Computed values

According to r2SCAN, H_N in w-AlN (q = -2, off-site relaxation to a geometry resembling H_i + neighboring vacancy) (remark: its structure depends on the supercell's size) has a closest H···N contact distance among N atoms adjacent to H or to its site before relaxation of 2.33 Å, a k_stretch(H–N) for the N closest to H among those adjacent to it or to its initial site of 2.9 eV/Å², a hydrogen–nitrogen separation (2nd closest N atom neighbouring H or its initial position) of 2.34 Å, a H–N bond-stretching force constant k (2nd closest N among the neighbours of H and of its original site) of 2.2 eV/Å², a hydrogen–aluminum separation for the 4th closest Al in the combined coordination environment of H and its unrelaxed site of 2.41 Å and a H–Al stretching force constant for the 4th nearest Al among the neighbors of H and of its initial site of -1.1 eV/Å².
At the PBEsol level, H_i in beta-Si3N4 (q = -1) (remark: its small supercell probably lowers the symmetry) shows a d(H–N) for the 6th nearest N atom of 2.29 Å and a H–N stretching force constant for the 6th nearest N atom of 1.1 eV/Å².
According to r2SCAN, H_N in BN (space group F-43m, #216) (q = -2, off-site relaxation to a geometry resembling H_i + neighboring vacancy) has a closest H···N contact distance among N atoms adjacent to H or to its site before relaxation of 1.04 Å, a k_stretch(H–N) for the N closest to H among those adjacent to it or to its initial site of 28.8 eV/Å², a H–N distance for the 2nd to 3rd nearest N atoms among the neighbors of H and of its initial site of 1.94 Å, a H–N stretching force constant for the 2nd to 3rd nearest N atoms among the neighbors of H and of its initial site of -0.8 eV/Å², a closest H···B contact distance among B atoms adjacent to H or to its site before relaxation of 2.03 Å and a k_stretch(H–B) for the B closest to H among those adjacent to it or to its initial site of 3.2 eV/Å².
According to r2SCAN, H_i in hexagonal GaN (q = +1) has a nearest-neighbor H–N distance of 1.01 Å, a nearest-neighbor H–Ga distance of 1.91 Å and an interatomic distance r between H and its 2nd–4th closest Ga atoms of 2.40 Å.